Simulation summary

formula & case & theory & remark & local s spin magnetization inside the PAW sphere [electrons] & p component of the local spin magnetization in the PAW sphere [electrons] & on-site d spin population (PAW sphere) [electrons] \\
\hline
a-InGaZnO$_{4}$ (cooling rate 270 K/ps) & Zn atom (neighbours O at 1.80, 1.92 and 2.01 Å; nearest metal Ga at 3.08 Å; 2.19 Å from the defect) at an O vacancy with one H 3.7 Å away (charge 0; as H on metal; the missing O was bonded to 2 In and 1 Ga; the metals nearest to the vacant site are In at 2.0 Å, Zn at 2.2 Å, Zn at 2.6 Å, Zn at 2.7 Å and Ga at 2.9 Å) & HSE06 on r2SCAN geometries & a learned potential made the glass; it may ionize in a larger cell & 0.000 & 0.004 & 0.006 \\